Relaxed structures from a DFT study of these cases:
- the reaction Sc(NMe3)* + NMe3(g) → Sc(NMe3)2* at a top Sc atom (originally bonded to 5 F) on ScF3(100) at its fivefold site
- the reaction Sc(NMe3)2* + 3 F* → Sc vacancy + ScF3(NMe3)2(g) at a top Sc atom (originally bonded to 5 F) on ScF3(100) at its fivefold site
- the reaction Sc* + 3 F* → Sc vacancy + ScF3(g) at a top Sc atom (originally bonded to 5 F) on ScF3(100) at its fivefold site
- the reaction Sc* + 3 F* + 2 NMe3(g) → Sc vacancy + ScF3(NMe3)2(g) at a top Sc atom (originally bonded to 5 F) on ScF3(100) at its fivefold site
- the etch reaction ScF3(s) + 2 NMe3(g) → ScF3(NMe3)2(g) of bulk ScF3 (Pm-3m)
- a top Sc atom (originally bonded to 5 F) carrying 1 NMe3 on ScF3(100) at its fivefold site
- a top Sc atom (originally bonded to 5 F) carrying 2 NMe3 on ScF3(100) at its fivefold site

They can include metastable forms and reference structures, such as a clean host or a free molecule. Learned potentials proposed many of the starting structures, and made any amorphous part.

A slab (C6F90H18N2Sc30), relaxed in r2SCAN+rVV10 with the first 35 atoms held:
146
Lattice="12.7155 0 0 0 12.7155 0 0 0 32.5" pbc="T T F"
F 8.837 1.39 6.002
F 1.21 3.934 6.002
F 6.298 6.477 6
F 11.379 9.02 6.001
F 3.749 11.561 6.002
Sc 8.912 1.263 7.825
Sc 1.282 3.806 7.824
Sc 6.368 6.349 7.822
Sc 11.455 8.892 7.823
Sc 3.825 11.435 7.824
F 10.866 0.598 7.906
F 0.639 1.844 7.917
F 3.237 3.141 7.907
F 5.725 4.387 7.915
F 8.323 5.684 7.906
F 10.812 6.931 7.918
F 0.694 8.227 7.903
F 3.183 9.474 7.919
F 5.78 10.771 7.904
F 8.268 12.017 7.918
F 4.487 0.663 8.087
F 6.963 1.904 8.101
F 9.573 3.205 8.089
F 12.049 4.447 8.099
F 1.943 5.748 8.091
F 4.419 6.989 8.096
F 7.029 8.292 8.088
F 9.506 9.533 8.1
F 12.117 10.835 8.087
F 1.877 12.076 8.102
Sc 0.005 0.001 8.293
Sc 5.091 2.544 8.293
Sc 10.177 5.087 8.293
Sc 2.548 7.63 8.292
Sc 7.634 10.173 8.293
F 9.064 1.328 9.942
F 6.423 6.197 9.949
F 1.363 3.699 9.997
F 11.464 8.797 9.988
F 3.901 11.404 9.978
F 12.589 0.299 10.197
F 5.098 2.558 10.233
F 9.999 5.133 10.202
F 2.46 7.687 10.194
F 7.586 10.184 10.224
F 12.095 10.877 11.695
F 8.243 12.097 11.733
Sc 8.91 1.231 11.83
F 12.052 4.476 11.791
Sc 6.38 6.351 11.907
F 7.069 8.243 11.891
Sc 3.821 11.429 11.945
Sc 1.256 3.819 11.966
F 4.477 7.035 11.998
Sc 11.472 8.931 11.959
F 3.138 9.543 12
F 1.901 12.133 12.013
F 4.528 0.61 12.135
F 5.698 4.428 12.104
F 2.001 5.693 12.057
F 10.756 7.018 12.133
F 0.621 8.193 12.134
F 0.571 1.928 12.242
F 7.06 1.884 12.21
F 3.157 3.086 12.202
F 9.562 3.111 12.197
Sc 10.19 5.084 12.236
F 8.268 5.649 12.185
Sc 2.559 7.626 12.242
F 9.548 9.55 12.218
F 5.73 10.775 12.221
Sc 12.701 12.713 12.221
Sc 5.091 2.537 12.296
Sc 7.638 10.168 12.346
F 10.723 0.584 12.38
F 0.795 4.163 13.944
F 6.324 6.349 13.936
F 11.784 9.592 13.876
F 3.715 11.294 13.972
F 8.077 11.307 14.043
F 10.282 4.902 14.219
F 2.627 7.761 14.189
F 0.028 12.613 14.211
F 5.369 2.486 14.291
F 7.137 9.048 14.317
F 11.495 7.243 14.749
F 3.142 3.765 14.887
F 3.34 0.915 14.955
F 8.748 6.924 15.369
H 8.521 2.585 15.63
Sc 6.762 7.386 15.552
F 9.692 9.642 15.703
F 0.611 2.108 15.808
Sc 1.331 4.064 15.834
Sc 11.627 9.036 15.77
F 5.871 11.246 15.845
Sc 10.481 5.97 15.943
F 4.782 7.567 15.898
Sc 7.824 10.484 15.857
Sc 3.935 11.813 15.852
H 7.106 1.58 16.016
Sc 4.204 2.445 15.975
H 8.73 0.883 16.127
Sc 0.302 0.107 16.232
F 2.066 5.903 16.213
F 0.825 8.563 16.185
C 8.14 1.79 16.278
F 12.181 4.843 16.332
Sc 2.772 7.922 16.289
F 3.381 9.923 16.257
F 12.19 10.94 16.272
F 2.099 12.187 16.712
F 6.749 5.927 16.896
F 7.179 8.858 16.869
F 4.661 0.694 16.964
F 5.707 3.347 16.981
F 9.172 4.846 16.972
F 2.638 3.055 17.136
F 10.928 7.584 17.093
F 8.452 11.645 17.16
H 10.274 2.704 17.404
N 8.236 2.233 17.683
F 12.137 0.572 17.77
Sc 7.377 4.302 17.942
H 4.422 5.71 17.864
H 9.967 1.108 18.117
C 9.651 2.152 18.105
F 2.926 7.803 18.125
H 6.387 1.405 18.296
H 7.79 0.37 18.604
C 7.43 1.4 18.603
H 3.941 4.181 18.632
C 4.352 5.171 18.806
H 6.114 7.077 19.016
H 9.761 2.59 19.094
N 5.691 5.05 19.41
F 8.316 4.382 19.549
H 3.681 5.729 19.467
H 7.531 1.816 19.608
C 6.126 6.388 19.86
H 5.307 3.158 20.249
H 7.13 6.325 20.274
C 5.605 4.155 20.577
H 5.438 6.77 20.622
H 6.575 4.102 21.066
H 4.854 4.524 21.286

A slab (C6F90H18N2Sc30), relaxed in r2SCAN+rVV10 with the first 35 atoms held:
146
Lattice="12.7155 0 0 0 12.7155 0 0 0 32.5" pbc="T T F"
F 8.837 1.39 6.002
F 1.21 3.934 6.002
F 6.298 6.477 6
F 11.379 9.02 6.001
F 3.749 11.561 6.002
Sc 8.912 1.263 7.825
Sc 1.282 3.806 7.824
Sc 6.368 6.349 7.822
Sc 11.455 8.892 7.823
Sc 3.825 11.435 7.824
F 10.866 0.598 7.906
F 0.639 1.844 7.917
F 3.237 3.141 7.907
F 5.725 4.387 7.915
F 8.323 5.684 7.906
F 10.812 6.931 7.918
F 0.694 8.227 7.903
F 3.183 9.474 7.919
F 5.78 10.771 7.904
F 8.268 12.017 7.918
F 4.487 0.663 8.087
F 6.963 1.904 8.101
F 9.573 3.205 8.089
F 12.049 4.447 8.099
F 1.943 5.748 8.091
F 4.419 6.989 8.096
F 7.029 8.292 8.088
F 9.506 9.533 8.1
F 12.117 10.835 8.087
F 1.877 12.076 8.102
Sc 0.005 0.001 8.293
Sc 5.091 2.544 8.293
Sc 10.177 5.087 8.293
Sc 2.548 7.63 8.292
Sc 7.634 10.173 8.293
F 9.084 1.332 9.939
F 6.42 6.195 9.945
F 1.354 3.707 10.001
F 11.462 8.794 9.989
F 3.901 11.404 9.985
F 12.58 0.302 10.195
F 5.091 2.562 10.229
F 10.026 5.125 10.209
F 2.467 7.687 10.195
F 7.575 10.181 10.222
F 12.096 10.876 11.697
F 8.24 12.097 11.711
Sc 8.91 1.229 11.824
F 12.057 4.482 11.837
Sc 6.378 6.348 11.901
F 7.064 8.241 11.879
Sc 1.264 3.821 11.973
F 4.48 7.037 12.017
Sc 11.471 8.929 11.958
F 3.139 9.546 12
Sc 3.819 11.431 11.956
F 1.895 12.136 12.006
F 4.528 0.61 12.128
F 5.692 4.431 12.1
F 2.003 5.697 12.063
F 10.753 7.017 12.148
F 0.619 8.193 12.129
Sc 12.699 0.001 12.211
F 0.565 1.93 12.234
F 7.061 1.889 12.164
F 3.157 3.082 12.196
F 9.568 3.108 12.211
F 8.271 5.646 12.168
Sc 2.56 7.631 12.246
F 9.548 9.548 12.208
F 5.726 10.773 12.243
Sc 5.093 2.536 12.293
Sc 10.189 5.08 12.25
Sc 7.637 10.166 12.335
F 10.721 0.576 12.38
F 6.365 6.336 13.931
F 11.781 9.596 13.879
F 0.848 4.14 13.962
F 3.672 11.323 13.985
F 8.097 11.313 14.018
F 2.608 7.8 14.187
F 0.024 12.65 14.213
F 5.418 2.459 14.268
F 10.264 4.908 14.251
F 7.186 9.042 14.295
F 11.492 7.25 14.761
F 3.218 3.773 14.879
F 3.383 0.958 14.978
F 8.757 6.899 15.45
Sc 6.765 7.395 15.535
Sc 1.427 4.085 15.847
F 4.8 7.662 15.8
Sc 11.651 9.052 15.775
F 9.707 9.658 15.755
Sc 7.818 10.512 15.831
F 5.852 11.236 15.8
F 0.716 2.129 15.87
Sc 3.925 11.855 15.866
Sc 4.306 2.474 15.994
Sc 10.523 5.967 15.969
H 7.984 1.898 16.142
Sc 0.27 0.148 16.209
F 2.095 5.943 16.171
F 0.84 8.562 16.218
H 9.544 2.74 16.346
F 12.224 4.849 16.34
Sc 2.805 7.95 16.289
F 3.353 9.972 16.298
F 12.241 10.941 16.276
F 2.078 12.261 16.734
H 9.383 1.028 16.81
C 8.874 1.992 16.768
F 5.918 3.372 16.808
F 7.174 8.881 16.849
F 6.662 5.945 16.894
F 4.716 0.708 16.971
F 10.994 7.591 17.112
F 8.397 11.712 17.11
F 2.773 3.156 17.157
F 9.257 4.952 17.204
F 11.804 0.657 17.529
Sc 7.334 4.388 18.007
H 6.725 1.208 18.097
N 8.463 2.41 18.127
F 3.066 7.734 18.101
H 8.522 7.541 18.201
H 10.32 3.321 18.57
C 7.597 1.369 18.728
H 8.148 0.431 18.807
H 6.184 7.297 18.901
H 10.213 1.612 19.018
C 9.662 2.555 18.978
H 9.776 6.642 19.076
C 8.799 7.111 19.16
F 6.322 3.852 19.471
N 7.801 6.115 19.581
H 7.266 1.708 19.706
C 6.51 6.799 19.811
H 8.862 7.922 19.897
H 9.349 2.83 19.986
H 5.761 6.069 20.112
H 6.622 7.551 20.601
H 9.219 5.037 20.703
C 8.252 5.518 20.85
H 7.523 4.785 21.188
H 8.37 6.297 21.614

A slab (C6F90H18N2Sc30), relaxed in r2SCAN+rVV10 with the first 35 atoms held:
146
Lattice="12.7155 0 0 0 12.7155 0 0 0 32.5" pbc="T T F"
F 8.837 1.39 6.002
F 1.21 3.934 6.002
F 6.298 6.477 6
F 11.379 9.02 6.001
F 3.749 11.561 6.002
Sc 8.912 1.263 7.825
Sc 1.282 3.806 7.824
Sc 6.368 6.349 7.822
Sc 11.455 8.892 7.823
Sc 3.825 11.435 7.824
F 10.866 0.598 7.906
F 0.639 1.844 7.917
F 3.237 3.141 7.907
F 5.725 4.387 7.915
F 8.323 5.684 7.906
F 10.812 6.931 7.918
F 0.694 8.227 7.903
F 3.183 9.474 7.919
F 5.78 10.771 7.904
F 8.268 12.017 7.918
F 4.487 0.663 8.087
F 6.963 1.904 8.101
F 9.573 3.205 8.089
F 12.049 4.447 8.099
F 1.943 5.748 8.091
F 4.419 6.989 8.096
F 7.029 8.292 8.088
F 9.506 9.533 8.1
F 12.117 10.835 8.087
F 1.877 12.076 8.102
Sc 0.005 0.001 8.293
Sc 5.091 2.544 8.293
Sc 10.177 5.087 8.293
Sc 2.548 7.63 8.292
Sc 7.634 10.173 8.293
F 9.085 1.325 9.937
F 1.357 3.706 9.999
F 6.418 6.198 9.951
F 11.462 8.795 9.99
F 3.903 11.405 9.984
F 12.575 0.301 10.194
F 5.092 2.564 10.229
F 10.022 5.129 10.205
F 2.468 7.685 10.196
F 7.573 10.181 10.222
F 12.099 10.875 11.701
F 8.237 12.096 11.717
Sc 8.91 1.227 11.822
F 12.061 4.485 11.831
Sc 6.378 6.348 11.911
F 7.066 8.24 11.884
Sc 1.267 3.821 11.971
F 4.481 7.04 12.027
Sc 11.47 8.929 11.96
F 3.136 9.548 11.996
Sc 3.819 11.432 11.955
F 1.896 12.141 11.999
F 4.532 0.609 12.128
F 5.69 4.432 12.105
F 2.004 5.699 12.064
F 10.751 7.017 12.148
F 0.618 8.194 12.132
Sc 12.7 0.002 12.209
F 0.563 1.931 12.231
F 7.064 1.891 12.161
F 3.158 3.08 12.197
F 9.571 3.106 12.197
Sc 10.19 5.078 12.24
F 8.271 5.644 12.173
Sc 2.559 7.633 12.248
F 9.547 9.548 12.205
F 5.724 10.769 12.248
Sc 5.095 2.535 12.295
Sc 7.636 10.163 12.337
F 10.721 0.575 12.381
F 6.367 6.335 13.945
F 11.768 9.595 13.885
F 0.859 4.133 13.961
F 3.661 11.33 13.982
F 8.096 11.303 14.022
F 10.278 4.895 14.233
F 2.606 7.809 14.188
F 0.025 12.649 14.21
F 5.433 2.462 14.268
F 7.18 9.026 14.31
F 11.498 7.249 14.757
F 3.236 3.778 14.882
F 3.398 0.968 14.978
F 8.754 6.881 15.457
Sc 6.761 7.379 15.565
Sc 1.442 4.08 15.846
F 4.791 7.626 15.829
Sc 11.637 9.047 15.781
F 9.696 9.649 15.758
Sc 7.806 10.502 15.835
F 5.851 11.254 15.791
F 0.727 2.125 15.872
Sc 10.535 5.951 15.945
Sc 3.922 11.861 15.863
Sc 4.327 2.482 15.998
H 7.906 1.836 16.13
Sc 0.264 0.146 16.205
F 2.1 5.941 16.169
F 0.825 8.56 16.215
H 9.482 2.651 16.318
F 12.236 4.843 16.333
Sc 2.796 7.952 16.294
F 3.36 9.972 16.289
F 12.23 10.938 16.277
C 8.804 1.914 16.747
F 2.074 12.26 16.726
H 9.297 0.943 16.789
F 5.95 3.367 16.811
F 7.148 8.889 16.85
F 4.709 0.711 16.979
F 6.691 5.951 16.964
F 9.281 4.885 17.135
F 10.958 7.569 17.115
F 2.787 3.155 17.157
F 8.382 11.66 17.157
F 11.786 0.664 17.509
Sc 7.395 4.372 18.018
H 6.626 1.22 18.086
N 8.415 2.345 18.108
F 2.99 7.765 18.115
H 8.65 7.431 18.252
H 10.321 3.154 18.534
C 7.501 1.349 18.718
H 8.01 0.389 18.812
H 10.117 1.461 19.006
C 9.621 2.433 18.954
H 7.042 7.442 19.008
H 10.351 5.914 19.052
C 8.105 7.287 19.183
F 6.327 3.953 19.466
H 7.182 1.715 19.691
N 8.338 5.924 19.698
H 8.457 8.032 19.907
H 9.325 2.738 19.959
C 9.781 5.788 19.968
H 9.992 4.81 20.395
H 10.103 6.556 20.682
H 6.559 5.935 20.832
C 7.625 5.791 20.983
H 7.78 4.794 21.39
H 8 6.538 21.694

A slab (C6F90H18N2Sc30), relaxed in r2SCAN+rVV10 with the first 35 atoms held:
146
Lattice="12.7155 0 0 0 12.7155 0 0 0 32.5" pbc="T T F"
F 8.837 1.39 6.002
F 1.21 3.934 6.002
F 6.298 6.477 6
F 11.379 9.02 6.001
F 3.749 11.561 6.002
Sc 8.912 1.263 7.825
Sc 1.282 3.806 7.824
Sc 6.368 6.349 7.822
Sc 11.455 8.892 7.823
Sc 3.825 11.435 7.824
F 10.866 0.598 7.906
F 0.639 1.844 7.917
F 3.237 3.141 7.907
F 5.725 4.387 7.915
F 8.323 5.684 7.906
F 10.812 6.931 7.918
F 0.694 8.227 7.903
F 3.183 9.474 7.919
F 5.78 10.771 7.904
F 8.268 12.017 7.918
F 4.487 0.663 8.087
F 6.963 1.904 8.101
F 9.573 3.205 8.089
F 12.049 4.447 8.099
F 1.943 5.748 8.091
F 4.419 6.989 8.096
F 7.029 8.292 8.088
F 9.506 9.533 8.1
F 12.117 10.835 8.087
F 1.877 12.076 8.102
Sc 0.005 0.001 8.293
Sc 5.091 2.544 8.293
Sc 10.177 5.087 8.293
Sc 2.548 7.63 8.292
Sc 7.634 10.173 8.293
F 8.988 1.362 9.958
F 1.376 3.652 9.965
F 6.398 6.179 9.953
F 11.513 8.777 10.001
F 3.862 11.312 10.001
F 12.626 0.399 10.172
F 5.121 2.677 10.212
F 9.994 5.097 10.197
F 2.484 7.748 10.213
F 7.588 10.195 10.232
F 12.04 10.905 11.459
F 4.525 0.62 11.788
F 12.06 4.442 11.77
F 8.17 12.125 11.768
Sc 8.866 1.259 11.852
Sc 1.239 3.785 11.923
F 1.988 5.691 11.883
Sc 6.389 6.328 11.91
F 7.06 8.233 11.869
F 4.474 7.04 12.044
F 10.769 7.047 11.994
Sc 11.494 8.957 11.973
Sc 3.814 11.438 11.968
F 3.101 9.531 12.135
F 1.853 12.059 12.051
Sc 12.652 12.683 12.149
F 0.559 1.905 12.234
F 3.128 3.075 12.202
F 5.687 4.41 12.161
Sc 10.216 5.116 12.243
F 8.274 5.651 12.202
Sc 2.56 7.581 12.235
F 0.648 8.182 12.234
F 10.686 0.568 12.282
F 7.027 1.905 12.323
Sc 5.055 2.511 12.26
F 9.546 3.128 12.273
F 9.575 9.562 12.259
F 5.695 10.728 12.314
Sc 7.638 10.15 12.362
F 12.023 9.965 13.733
F 1.054 4.241 13.912
F 6.323 6.347 13.924
F 3.838 12.016 13.95
F 8.12 11.254 14.05
F 12.591 0.019 14.142
F 10.659 5.178 14.13
F 4.893 2.195 14.221
F 2.515 7.044 14.281
F 7.272 8.96 14.315
F 11.517 7.644 14.521
F 3.685 9.622 14.668
F 3.549 4.344 14.874
F 8.953 6.958 15.08
F 2.049 1.394 15.248
H 8.544 2.849 15.314
Sc 1.807 5.138 15.521
Sc 7.024 7.218 15.533
Sc 11.919 9.317 15.618
F 9.933 9.74 15.643
H 7.734 1.315 15.761
Sc 3.693 2.506 15.847
Sc 8.017 10.369 15.85
Sc 4.103 11.356 15.797
H 6.875 2.866 15.927
Sc 10.711 6.311 15.923
F 1.217 8.887 15.861
F 6.022 10.957 15.877
Sc 0.644 0.128 15.978
C 7.846 2.379 16.009
F 12.668 5.629 16.046
F 5.035 7.557 15.962
Sc 3.146 8.26 15.99
F 12.279 11.158 16.342
F 2.182 11.651 16.347
F 4.317 0.553 16.38
F 10.049 4.498 16.495
F 7.196 5.523 16.568
F 2.046 3.573 16.664
H 10.364 2.303 16.756
F 2.567 6.517 16.805
F 7.482 8.677 16.854
F 11.526 7.928 16.972
F 3.764 9.764 17.145
F 8.405 11.66 17.121
F 4.76 3.181 17.216
H 9.58 0.8 17.322
F 12.674 1.197 17.293
N 8.362 2.53 17.382
C 9.688 1.874 17.488
F 9.502 6.54 17.629
Sc 8.608 4.75 17.947
H 7.373 0.808 18.118
H 6.448 2.321 18.247
C 7.439 1.879 18.335
H 5.259 5.538 18.292
H 6.062 7.128 18.333
H 10.098 2.051 18.48
C 5.788 6.254 18.921
H 7.83 2.01 19.344
F 9.446 4.197 19.516
N 7.002 5.634 19.481
H 8.072 7.449 19.545
H 5.127 6.583 19.733
H 5.961 3.85 19.888
C 7.763 6.657 20.226
C 6.587 4.57 20.415
H 8.645 6.198 20.668
H 7.468 4.075 20.816
H 7.139 7.087 21.021
H 6.003 5 21.239

A molecule (C6F3H18N2Sc), relaxed in r2SCAN+rVV10:
30
C6F3H18N2Sc
Sc 0.002 0.001 0.001
F 1.462 0.476 1.109
F -1.099 -1.468 0.464
F -0.356 0.995 -1.57
N 1.379 -1.415 -1.209
C 0.582 -2.04 -2.271
C 2.47 -0.62 -1.785
C 1.912 -2.435 -0.298
H 0.175 -1.261 -2.916
H -0.24 -2.595 -1.821
H 1.196 -2.724 -2.872
H 2.049 0.15 -2.431
H 3.149 -1.253 -2.372
H 3.028 -0.143 -0.979
H 2.471 -1.944 0.499
H 2.574 -3.13 -0.831
H 1.082 -2.99 0.138
N -1.379 1.415 1.21
C -0.848 2.78 1.108
C -2.728 1.343 0.637
C -1.389 0.97 2.608
H -0.822 3.075 0.06
H 0.164 2.8 1.51
H -1.475 3.486 1.668
H -2.689 1.648 -0.409
H -3.42 2.001 1.18
H -3.087 0.316 0.696
H -1.757 -0.055 2.654
H -2.034 1.615 3.22
H -0.373 1.002 3
